Formula; Space group; Case; experimental value; Functional; Remark; Calculated VBM–CBM gap [eV]
LiTiRhSn; F-43m; -; -; DFT-r2SCAN; -; 1.20
Cr3Fe3Ir2N2; Fmmm; -; -; DFT-PBEsol; doubtful; 0.00
Ge3Sn6C; R3m; at 3 GPa; -; DFT-PBEsol; -; 0.00
MoN2; P-6m2; -; -; TASK; -; 1.10
K2Au2Se3S; Amm2; -; -; WC; -; 0.85
CdGaAsSe; R3m; -; -; DFT (LDA); -; 0.17
CuAl; Pnma; in the AuAl lattice; unstrained CuAl (body-centered orthorhombic): band gap = 0 eV (metallic, no gap); DFT-r2SCAN; -; 0.00
Sr2BiCl; R-3m; -; -; optB88-vdW; -; 0.58
Zn6SeSTe4; I222; -; -; RS-DDH; -; 0.99
NaTlCdSe2; C2/m; -; -; rev-vdW-DF2; -; 0.91
NaGaGeS4; I-4; -; -; B3LYP; -; 4.01
K2MgGeSe2S2; C2; -; -; rev-vdW-DF2; -; 2.21